DFT results

K-doped m-Hf0.5Zr0.5O2 (P21/c), 6.25 cat% K, with 4.69% compensating O vacancies, relaxed lattice parameters and positions (zero stress), one Hf15Zr15K2O61 SQS, no configurational averaging / r2SCAN+rVV10 / average QTAIM atomic charge of K 0.82 e / average QTAIM atomic charge of Hf 2.71 e / average QTAIM atomic charge of Zr 2.67 e / average QTAIM atomic charge of O -1.35 e